Calculated properties

Compound, System, Theory, Remark, Ground-state IAO charge of N [e]
Al₂O₃-on-GaN heterostructure with (0001) substrate orientation, N atom (bonded to 4 Ga at 1.87 to 1.97 Å; 3.1 Å from the defect's centre; 1.7 Å into the GaN from the interface at the Ga face (0001) of GaN) at an N vacancy with added F (charge +2; 1.3 Å into the GaN from the interface at the Ga face (0001) of GaN) in a stack, HSE06, one small model of the interface; the glass has partly ordered, -0.87
Si₃N₄/Al₀.₂₅Ga₀.₇₅N stack with interfaces on the polar Al₀.₂₅Ga₀.₇₅N faces, N atom (bonded to 2 Si at 1.72 to 1.76 Å and 1 Ga at 1.97 Å; 0.0 Å from the defect's centre; 1.3 Å into the amorphous Si3N4 from the interface at the metal face (0001) of Al0.25Ga0.75N) at an N dangling bond (backed by two Si and one Ga) (charge +1; 1.3 Å into the amorphous Si3N4 from the interface at the metal face (0001) of Al0.25Ga0.75N) in a stack, HSE06, one small model of the interface; includes a wider rearrangement of the stack, -0.99